Relaxed structures from a DFT study of H2 adsorbed on Si-terminated CoSi2(111) precovered with 9.9 Cl per nm²

They can include metastable forms and reference structures, such as a clean host or a free molecule. Learned potentials proposed many of the starting structures, and made any amorphous part.

A slab (Cl11Co36H2Si72), relaxed in rev-vdW-DF2 with the first 54 atoms held:
121
Lattice="11.3475 0 0 -5.6737 9.8272 0 0 0 27.5" pbc="T T F"
Si 0 2.184 6
Si 3.783 2.184 6
Si 7.565 2.184 6
Si -1.891 5.46 6
Si 1.891 5.46 6
Si 5.674 5.46 6
Si -3.782 8.735 6
Si 0 8.735 6
Si 3.783 8.735 6
Co 1.891 1.092 6.772
Co 5.674 1.092 6.772
Co 9.456 1.092 6.772
Co 0 4.368 6.772
Co 3.783 4.368 6.772
Co 7.565 4.368 6.772
Co -1.891 7.643 6.772
Co 1.891 7.643 6.772
Co 5.674 7.643 6.772
Si 0 0 7.544
Si 3.783 0 7.544
Si 7.565 0 7.544
Si -1.891 3.276 7.544
Si 1.891 3.276 7.544
Si 5.674 3.276 7.544
Si -3.783 6.552 7.544
Si 0 6.552 7.544
Si 3.783 6.552 7.544
Si 1.891 1.092 9.088
Si 5.674 1.092 9.088
Si 9.456 1.092 9.088
Si 0 4.368 9.088
Si 3.783 4.368 9.088
Si 7.565 4.368 9.088
Si -1.891 7.643 9.088
Si 1.891 7.643 9.088
Si 5.674 7.643 9.088
Co 0 0 9.861
Co 3.783 0 9.861
Co 7.565 0 9.861
Co -1.891 3.276 9.861
Co 1.891 3.276 9.861
Co 5.674 3.276 9.861
Co -3.783 6.552 9.861
Co 0 6.552 9.861
Co 3.783 6.552 9.861
Si 0 2.184 10.633
Si 3.783 2.184 10.633
Si 7.565 2.184 10.633
Si -1.891 5.46 10.633
Si 1.891 5.46 10.633
Si 5.674 5.46 10.633
Si -3.782 8.735 10.633
Si 0 8.735 10.633
Si 3.783 8.735 10.633
Si 0.047 0.016 12.177
Si 1.867 3.229 12.208
Si 5.658 3.245 12.153
Si -1.843 3.279 12.176
Si 0.014 6.534 12.187
Si 3.767 6.51 12.152
Si -3.739 6.563 12.172
Si -1.88 9.797 12.199
Si 1.885 9.799 12.152
Co 7.549 2.172 12.887
Co 5.676 5.438 12.915
Co 0.031 8.718 12.944
Co 3.78 8.699 12.892
Co 3.776 2.143 12.98
Co 1.87 5.431 12.972
Co -1.865 5.455 13.005
Co -3.769 8.745 13.066
Co -0.005 2.169 13.157
Si 9.403 1.049 13.498
Si 5.655 7.619 13.527
Si 7.564 4.348 13.557
Si 3.777 4.351 13.597
Si 5.69 1.09 13.721
Si 1.932 7.62 13.724
Si 1.915 1.11 13.848
Si 0.022 4.375 13.847
Si -1.846 7.652 13.751
Si 7.655 2.234 15.169
Si 5.815 5.51 15.239
Si 3.901 8.69 15.198
Si 0.174 8.763 15.213
Si 3.904 2.226 15.314
Si 1.948 5.496 15.311
Si -1.766 5.564 15.32
Si -3.54 8.802 15.383
Si 0.171 2.342 15.512
Co 9.616 1.114 15.691
Co 5.876 7.727 15.735
Co 3.905 4.439 15.812
Co 7.705 4.413 15.784
Co 5.805 1.16 16.042
Co -1.619 7.702 16.105
Co 2.028 7.677 16.061
Co 2.019 1.178 16.181
Co 0.044 4.518 16.207
Si 7.797 0.086 16.462
Si 3.973 0.024 16.642
Si 4.04 6.612 16.638
Si 0.047 0.022 16.66
Si 9.436 3.203 16.676
Si 5.797 3.413 16.662
Si -3.643 6.594 16.663
Si 2.061 3.439 16.79
Si -0.713 7.268 18.089
Cl 6.668 0.671 18.207
Cl 1.454 7.461 18.264
Cl 2.956 0.599 18.406
Cl -0.484 5.166 18.436
Cl 9.114 2.746 18.696
Cl 5.659 3.575 18.731
Cl 7.531 6.45 18.735
Cl 4.275 6.57 18.701
Cl 5.398 9.76 18.716
Cl 2.23 3.651 18.856
Cl -1.128 7.95 20.008
H -4.309 8.533 21.18
H -4.328 8.605 21.927

A slab (Cl11Co36H2Si72), relaxed in rev-vdW-DF2 with the first 54 atoms held:
121
Lattice="11.3475 0 0 -5.6737 9.8272 0 0 0 27.5" pbc="T T F"
Si 0 2.184 6
Si 3.783 2.184 6
Si 7.565 2.184 6
Si -1.891 5.46 6
Si 1.891 5.46 6
Si 5.674 5.46 6
Si -3.782 8.735 6
Si 0 8.735 6
Si 3.783 8.735 6
Co 1.891 1.092 6.772
Co 5.674 1.092 6.772
Co 9.456 1.092 6.772
Co 0 4.368 6.772
Co 3.783 4.368 6.772
Co 7.565 4.368 6.772
Co -1.891 7.643 6.772
Co 1.891 7.643 6.772
Co 5.674 7.643 6.772
Si 0 0 7.544
Si 3.783 0 7.544
Si 7.565 0 7.544
Si -1.891 3.276 7.544
Si 1.891 3.276 7.544
Si 5.674 3.276 7.544
Si -3.783 6.552 7.544
Si 0 6.552 7.544
Si 3.783 6.552 7.544
Si 1.891 1.092 9.088
Si 5.674 1.092 9.088
Si 9.456 1.092 9.088
Si 0 4.368 9.088
Si 3.783 4.368 9.088
Si 7.565 4.368 9.088
Si -1.891 7.643 9.088
Si 1.891 7.643 9.088
Si 5.674 7.643 9.088
Co 0 0 9.861
Co 3.783 0 9.861
Co 7.565 0 9.861
Co -1.891 3.276 9.861
Co 1.891 3.276 9.861
Co 5.674 3.276 9.861
Co -3.783 6.552 9.861
Co 0 6.552 9.861
Co 3.783 6.552 9.861
Si 0 2.184 10.633
Si 3.783 2.184 10.633
Si 7.565 2.184 10.633
Si -1.891 5.46 10.633
Si 1.891 5.46 10.633
Si 5.674 5.46 10.633
Si -3.782 8.735 10.633
Si 0 8.735 10.633
Si 3.783 8.735 10.633
Si 0.047 0.016 12.177
Si 1.867 3.23 12.208
Si 5.658 3.245 12.153
Si -1.843 3.28 12.176
Si 0.015 6.534 12.187
Si 3.767 6.511 12.152
Si -3.739 6.563 12.172
Si -1.88 9.798 12.199
Si 1.885 9.799 12.152
Co 7.549 2.172 12.886
Co 5.676 5.438 12.915
Co 0.031 8.718 12.944
Co 3.78 8.699 12.892
Co 3.776 2.143 12.98
Co 1.87 5.431 12.972
Co -1.865 5.455 13.005
Co -3.769 8.746 13.067
Co -0.005 2.17 13.158
Si 9.403 1.049 13.498
Si 5.655 7.619 13.526
Si 7.564 4.348 13.557
Si 3.777 4.351 13.597
Si 5.69 1.09 13.721
Si 1.932 7.62 13.724
Si 1.915 1.11 13.848
Si 0.023 4.375 13.848
Si -1.846 7.653 13.752
Si 7.656 2.235 15.169
Si 5.816 5.511 15.239
Si 3.902 8.691 15.198
Si 0.175 8.764 15.213
Si 3.905 2.227 15.313
Si 1.949 5.497 15.311
Si -1.765 5.565 15.32
Si -3.539 8.803 15.383
Si 0.172 2.343 15.513
Co 9.617 1.115 15.691
Co 5.878 7.729 15.735
Co 3.907 4.441 15.812
Co 7.706 4.414 15.783
Co 5.806 1.161 16.042
Co -1.618 7.704 16.105
Co 2.029 7.678 16.06
Co 2.021 1.18 16.181
Co 0.046 4.519 16.207
Si 7.798 0.087 16.462
Si 3.974 0.025 16.642
Si 4.042 6.613 16.638
Si 0.049 0.023 16.66
Si 9.437 3.204 16.677
Si 5.799 3.415 16.662
Si -3.641 6.596 16.663
Si 2.062 3.44 16.79
Si -0.711 7.269 18.088
Cl 6.67 0.672 18.207
Cl 1.455 7.462 18.263
Cl 2.957 0.601 18.405
Cl -0.483 5.167 18.436
Cl 9.115 2.748 18.697
Cl 5.661 3.577 18.73
Cl 7.532 6.453 18.735
Cl 4.276 6.572 18.701
Cl 5.399 9.761 18.717
Cl 2.232 3.654 18.856
Cl -1.126 7.951 20.008
H -4.273 8.565 21.211
H -4.312 8.668 21.954

A slab (Cl11Co36H2Si72), relaxed in rev-vdW-DF2 with the first 54 atoms held:
121
Lattice="11.3475 0 0 -5.6737 9.8272 0 0 0 27.5" pbc="T T F"
Si 0 2.184 6
Si 3.783 2.184 6
Si 7.565 2.184 6
Si -1.891 5.46 6
Si 1.891 5.46 6
Si 5.674 5.46 6
Si -3.782 8.735 6
Si 0 8.735 6
Si 3.783 8.735 6
Co 1.891 1.092 6.772
Co 5.674 1.092 6.772
Co 9.456 1.092 6.772
Co 0 4.368 6.772
Co 3.783 4.368 6.772
Co 7.565 4.368 6.772
Co -1.891 7.643 6.772
Co 1.891 7.643 6.772
Co 5.674 7.643 6.772
Si 0 0 7.544
Si 3.783 0 7.544
Si 7.565 0 7.544
Si -1.891 3.276 7.544
Si 1.891 3.276 7.544
Si 5.674 3.276 7.544
Si -3.783 6.552 7.544
Si 0 6.552 7.544
Si 3.783 6.552 7.544
Si 1.891 1.092 9.088
Si 5.674 1.092 9.088
Si 9.456 1.092 9.088
Si 0 4.368 9.088
Si 3.783 4.368 9.088
Si 7.565 4.368 9.088
Si -1.891 7.643 9.088
Si 1.891 7.643 9.088
Si 5.674 7.643 9.088
Co 0 0 9.861
Co 3.783 0 9.861
Co 7.565 0 9.861
Co -1.891 3.276 9.861
Co 1.891 3.276 9.861
Co 5.674 3.276 9.861
Co -3.783 6.552 9.861
Co 0 6.552 9.861
Co 3.783 6.552 9.861
Si 0 2.184 10.633
Si 3.783 2.184 10.633
Si 7.565 2.184 10.633
Si -1.891 5.46 10.633
Si 1.891 5.46 10.633
Si 5.674 5.46 10.633
Si -3.782 8.735 10.633
Si 0 8.735 10.633
Si 3.783 8.735 10.633
Si 5.664 3.247 12.132
Si -1.881 3.262 12.141
Si 1.86 3.268 12.149
Si 3.767 6.534 12.137
Si 7.581 6.517 12.13
Si -1.889 9.798 12.133
Si 1.879 9.798 12.147
Si 5.67 9.806 12.135
Si -0.012 6.542 12.153
Co -0.036 2.158 13.036
Co 3.749 2.156 13.003
Co 7.552 2.153 12.999
Co -1.893 5.431 13.05
Co 5.649 5.418 12.991
Co 1.854 5.46 12.998
Co -3.785 8.689 13.007
Co 3.757 8.695 12.996
Co -0.013 8.731 13.063
Si 1.868 1.06 13.493
Si 9.448 1.055 13.545
Si 7.561 4.347 13.514
Si 3.744 4.364 13.505
Si 5.681 7.608 13.497
Si 5.655 1.115 13.568
Si 0.014 4.348 13.639
Si -1.878 7.621 13.572
Si 1.889 7.633 13.621
Si 8.282 2.535 15.208
Si 4.469 2.621 15.234
Si 6.389 5.86 15.227
Si 4.521 9.029 15.179
Si 0.771 9.239 15.212
Si 0.66 2.524 15.319
Si -1.163 5.884 15.314
Si 2.5 5.876 15.308
Si -3.039 9.108 15.253
Co 2.608 1.493 15.524
Co 4.458 4.824 15.548
Co 8.299 4.745 15.587
Co 6.434 8.028 15.593
Co 10.161 1.363 15.68
Co 6.331 1.595 15.727
Co -1.077 8.095 15.678
Co 0.662 4.654 15.842
Co 2.593 8.088 15.813
Si 0.783 0.352 16.592
Si 4.395 0.434 16.584
Si -1.321 3.537 16.633
Si 2.668 3.611 16.58
Si 6.342 3.84 16.58
Si -3.038 6.949 16.613
Si 4.52 6.915 16.616
Si 8.904 0.112 17.181
Si 0.747 7.637 17.189
Cl 7.186 1.234 17.789
Cl 0.61 5.605 17.902
Cl 1.069 0.461 18.627
Cl 4.236 0.582 18.631
Cl 2.798 3.532 18.642
Cl 6.3 3.99 18.644
Cl -1.472 3.385 18.699
Cl 4.506 6.675 18.664
Cl -2.992 6.928 18.681
Cl 0.783 8.258 19.185
Cl 3.783 9.697 19.161
H 6.299 8.036 21.01
H 6.268 8.043 21.761

A slab (Cl11Co36H2Si72), relaxed in rev-vdW-DF2 with the first 54 atoms held:
121
Lattice="11.3475 0 0 -5.6737 9.8272 0 0 0 27.5" pbc="T T F"
Si 0 2.184 6
Si 3.783 2.184 6
Si 7.565 2.184 6
Si -1.891 5.46 6
Si 1.891 5.46 6
Si 5.674 5.46 6
Si -3.782 8.735 6
Si 0 8.735 6
Si 3.783 8.735 6
Co 1.891 1.092 6.772
Co 5.674 1.092 6.772
Co 9.456 1.092 6.772
Co 0 4.368 6.772
Co 3.783 4.368 6.772
Co 7.565 4.368 6.772
Co -1.891 7.643 6.772
Co 1.891 7.643 6.772
Co 5.674 7.643 6.772
Si 0 0 7.544
Si 3.783 0 7.544
Si 7.565 0 7.544
Si -1.891 3.276 7.544
Si 1.891 3.276 7.544
Si 5.674 3.276 7.544
Si -3.783 6.552 7.544
Si 0 6.552 7.544
Si 3.783 6.552 7.544
Si 1.891 1.092 9.088
Si 5.674 1.092 9.088
Si 9.456 1.092 9.088
Si 0 4.368 9.088
Si 3.783 4.368 9.088
Si 7.565 4.368 9.088
Si -1.891 7.643 9.088
Si 1.891 7.643 9.088
Si 5.674 7.643 9.088
Co 0 0 9.861
Co 3.783 0 9.861
Co 7.565 0 9.861
Co -1.891 3.276 9.861
Co 1.891 3.276 9.861
Co 5.674 3.276 9.861
Co -3.783 6.552 9.861
Co 0 6.552 9.861
Co 3.783 6.552 9.861
Si 0 2.184 10.633
Si 3.783 2.184 10.633
Si 7.565 2.184 10.633
Si -1.891 5.46 10.633
Si 1.891 5.46 10.633
Si 5.674 5.46 10.633
Si -3.782 8.735 10.633
Si 0 8.735 10.633
Si 3.783 8.735 10.633
Si 5.665 3.248 12.131
Si -1.881 3.262 12.141
Si 1.86 3.268 12.148
Si 3.767 6.534 12.137
Si 7.581 6.517 12.129
Si -1.888 9.799 12.133
Si 1.88 9.798 12.147
Si 5.671 9.806 12.135
Si -0.011 6.543 12.153
Co -0.035 2.157 13.036
Co 3.749 2.156 13.003
Co 7.553 2.153 13
Co -1.893 5.431 13.049
Co 5.649 5.418 12.991
Co 1.854 5.46 13.001
Co -3.784 8.689 13.007
Co 3.758 8.695 12.996
Co -0.012 8.731 13.063
Si 1.869 1.06 13.492
Si 9.448 1.055 13.545
Si 7.561 4.348 13.514
Si 3.745 4.365 13.505
Si 5.682 7.608 13.497
Si 5.655 1.116 13.568
Si 0.013 4.347 13.637
Si -1.878 7.621 13.571
Si 1.89 7.633 13.622
Si 8.285 2.536 15.207
Si 4.471 2.622 15.233
Si 6.392 5.862 15.227
Si 4.524 9.03 15.179
Si 0.773 9.24 15.211
Si 0.662 2.525 15.318
Si -1.16 5.886 15.312
Si 2.505 5.878 15.308
Si -3.037 9.109 15.253
Co 2.611 1.494 15.524
Co 4.461 4.825 15.549
Co 8.302 4.746 15.587
Co 6.437 8.029 15.592
Co 10.164 1.364 15.679
Co 6.333 1.597 15.726
Co -1.075 8.097 15.677
Co 0.666 4.657 15.836
Co 2.596 8.091 15.812
Si 0.786 0.353 16.593
Si 4.397 0.436 16.583
Si -1.318 3.538 16.631
Si 2.671 3.612 16.579
Si 6.344 3.841 16.58
Si -3.035 6.95 16.614
Si 4.524 6.917 16.617
Si 8.907 0.114 17.18
Si 0.749 7.639 17.186
Cl 7.189 1.235 17.788
Cl 0.613 5.607 17.894
Cl 1.072 0.458 18.628
Cl 4.24 0.586 18.631
Cl 2.797 3.535 18.64
Cl 6.303 3.99 18.643
Cl -1.466 3.389 18.697
Cl 4.513 6.679 18.666
Cl -2.988 6.929 18.681
Cl 0.784 8.258 19.184
Cl 3.784 9.701 19.162
H 0.632 4.689 21.218
H 0.787 5.423 21.251

A slab (Cl11Co36H2Si72), relaxed in rev-vdW-DF2 with the first 54 atoms held:
121
Lattice="11.3475 0 0 -5.6737 9.8272 0 0 0 27.5" pbc="T T F"
Si 0 2.184 6
Si 3.783 2.184 6
Si 7.565 2.184 6
Si -1.891 5.46 6
Si 1.891 5.46 6
Si 5.674 5.46 6
Si -3.782 8.735 6
Si 0 8.735 6
Si 3.783 8.735 6
Co 1.891 1.092 6.772
Co 5.674 1.092 6.772
Co 9.456 1.092 6.772
Co 0 4.368 6.772
Co 3.783 4.368 6.772
Co 7.565 4.368 6.772
Co -1.891 7.643 6.772
Co 1.891 7.643 6.772
Co 5.674 7.643 6.772
Si 0 0 7.544
Si 3.783 0 7.544
Si 7.565 0 7.544
Si -1.891 3.276 7.544
Si 1.891 3.276 7.544
Si 5.674 3.276 7.544
Si -3.783 6.552 7.544
Si 0 6.552 7.544
Si 3.783 6.552 7.544
Si 1.891 1.092 9.088
Si 5.674 1.092 9.088
Si 9.456 1.092 9.088
Si 0 4.368 9.088
Si 3.783 4.368 9.088
Si 7.565 4.368 9.088
Si -1.891 7.643 9.088
Si 1.891 7.643 9.088
Si 5.674 7.643 9.088
Co 0 0 9.861
Co 3.783 0 9.861
Co 7.565 0 9.861
Co -1.891 3.276 9.861
Co 1.891 3.276 9.861
Co 5.674 3.276 9.861
Co -3.783 6.552 9.861
Co 0 6.552 9.861
Co 3.783 6.552 9.861
Si 0 2.184 10.633
Si 3.783 2.184 10.633
Si 7.565 2.184 10.633
Si -1.891 5.46 10.633
Si 1.891 5.46 10.633
Si 5.674 5.46 10.633
Si -3.782 8.735 10.633
Si 0 8.735 10.633
Si 3.783 8.735 10.633
Si 5.664 3.247 12.131
Si -1.881 3.262 12.141
Si 1.86 3.268 12.149
Si 3.767 6.534 12.137
Si 7.581 6.517 12.13
Si -1.889 9.798 12.133
Si 1.879 9.798 12.147
Si 5.67 9.806 12.135
Si -0.012 6.542 12.153
Co -0.036 2.158 13.036
Co 3.749 2.156 13.002
Co 7.552 2.152 12.999
Co -1.893 5.431 13.05
Co 5.649 5.418 12.991
Co 1.854 5.46 12.998
Co -3.785 8.689 13.007
Co 3.757 8.695 12.995
Co -0.012 8.73 13.063
Si 1.869 1.06 13.493
Si 9.448 1.055 13.545
Si 7.561 4.347 13.514
Si 3.744 4.364 13.505
Si 5.681 7.608 13.496
Si 5.655 1.115 13.568
Si 0.014 4.348 13.639
Si -1.878 7.621 13.572
Si 1.89 7.633 13.622
Si 8.283 2.535 15.208
Si 4.47 2.621 15.234
Si 6.389 5.86 15.227
Si 4.522 9.029 15.179
Si 0.772 9.239 15.211
Si 0.66 2.525 15.32
Si -1.162 5.885 15.314
Si 2.501 5.876 15.308
Si -3.038 9.108 15.253
Co 2.609 1.493 15.524
Co 4.459 4.824 15.549
Co 8.299 4.745 15.587
Co 6.435 8.028 15.591
Co 10.162 1.363 15.68
Co 6.331 1.595 15.726
Co -1.076 8.095 15.679
Co 0.662 4.655 15.842
Co 2.594 8.089 15.814
Si 0.784 0.351 16.593
Si 4.396 0.435 16.584
Si -1.321 3.537 16.633
Si 2.669 3.611 16.579
Si 6.342 3.84 16.579
Si -3.038 6.949 16.613
Si 4.522 6.916 16.616
Si 8.906 0.113 17.181
Si 0.748 7.637 17.189
Cl 7.187 1.234 17.788
Cl 0.611 5.606 17.902
Cl 1.07 0.454 18.627
Cl 4.239 0.585 18.631
Cl 2.794 3.53 18.642
Cl 6.301 3.988 18.643
Cl -1.472 3.387 18.699
Cl 4.517 6.682 18.665
Cl -2.995 6.929 18.68
Cl 0.784 8.258 19.185
Cl 3.782 9.701 19.163
H 4.373 4.66 21.216
H 4.525 4.689 21.951

A slab (Cl11Co36Si72), relaxed in rev-vdW-DF2 with the first 54 atoms held:
119
Lattice="11.3475 0 0 -5.6737 9.8272 0 0 0 27.5" pbc="T T F"
Si 0 2.184 6
Si 3.783 2.184 6
Si 7.565 2.184 6
Si -1.891 5.46 6
Si 1.891 5.46 6
Si 5.674 5.46 6
Si -3.782 8.735 6
Si 0 8.735 6
Si 3.783 8.735 6
Co 1.891 1.092 6.772
Co 5.674 1.092 6.772
Co 9.456 1.092 6.772
Co 0 4.368 6.772
Co 3.783 4.368 6.772
Co 7.565 4.368 6.772
Co -1.891 7.643 6.772
Co 1.891 7.643 6.772
Co 5.674 7.643 6.772
Si 0 0 7.544
Si 3.783 0 7.544
Si 7.565 0 7.544
Si -1.891 3.276 7.544
Si 1.891 3.276 7.544
Si 5.674 3.276 7.544
Si -3.783 6.552 7.544
Si 0 6.552 7.544
Si 3.783 6.552 7.544
Si 1.891 1.092 9.088
Si 5.674 1.092 9.088
Si 9.456 1.092 9.088
Si 0 4.368 9.088
Si 3.783 4.368 9.088
Si 7.565 4.368 9.088
Si -1.891 7.643 9.088
Si 1.891 7.643 9.088
Si 5.674 7.643 9.088
Co 0 0 9.861
Co 3.783 0 9.861
Co 7.565 0 9.861
Co -1.891 3.276 9.861
Co 1.891 3.276 9.861
Co 5.674 3.276 9.861
Co -3.783 6.552 9.861
Co 0 6.552 9.861
Co 3.783 6.552 9.861
Si 0 2.184 10.633
Si 3.783 2.184 10.633
Si 7.565 2.184 10.633
Si -1.891 5.46 10.633
Si 1.891 5.46 10.633
Si 5.674 5.46 10.633
Si -3.782 8.735 10.633
Si 0 8.735 10.633
Si 3.783 8.735 10.633
Si 0.047 0.016 12.177
Si 1.867 3.229 12.208
Si 5.658 3.245 12.153
Si -1.843 3.279 12.176
Si 0.014 6.534 12.187
Si 3.767 6.51 12.152
Si -3.739 6.563 12.172
Si -1.88 9.797 12.199
Si 1.885 9.799 12.152
Co 7.549 2.172 12.887
Co 5.676 5.438 12.915
Co 0.031 8.718 12.944
Co 3.78 8.699 12.892
Co 3.776 2.143 12.98
Co 1.87 5.431 12.972
Co -1.865 5.455 13.005
Co -3.769 8.745 13.066
Co -0.005 2.169 13.157
Si 9.403 1.049 13.498
Si 5.655 7.619 13.527
Si 7.564 4.348 13.557
Si 3.777 4.351 13.597
Si 5.69 1.09 13.721
Si 1.932 7.62 13.724
Si 1.915 1.11 13.848
Si 0.022 4.375 13.847
Si -1.846 7.652 13.751
Si 7.655 2.234 15.169
Si 5.815 5.51 15.239
Si 3.901 8.69 15.198
Si 0.174 8.763 15.213
Si 3.904 2.226 15.314
Si 1.948 5.496 15.311
Si -1.766 5.564 15.32
Si -3.54 8.802 15.383
Si 0.171 2.342 15.512
Co 9.616 1.114 15.691
Co 5.876 7.727 15.735
Co 3.905 4.439 15.812
Co 7.705 4.413 15.784
Co 5.805 1.16 16.042
Co -1.619 7.702 16.105
Co 2.028 7.677 16.061
Co 2.019 1.178 16.181
Co 0.044 4.518 16.207
Si 7.797 0.086 16.462
Si 3.973 0.024 16.642
Si 4.04 6.612 16.638
Si 0.047 0.022 16.66
Si 9.436 3.203 16.676
Si 5.797 3.413 16.662
Si -3.643 6.594 16.663
Si 2.061 3.439 16.79
Si -0.713 7.268 18.089
Cl 6.668 0.671 18.207
Cl 1.454 7.461 18.264
Cl 2.956 0.599 18.406
Cl -0.484 5.166 18.436
Cl 9.114 2.746 18.696
Cl 5.659 3.575 18.731
Cl 7.531 6.45 18.735
Cl 4.275 6.57 18.701
Cl 5.398 9.76 18.716
Cl 2.23 3.651 18.856
Cl -1.128 7.95 20.008
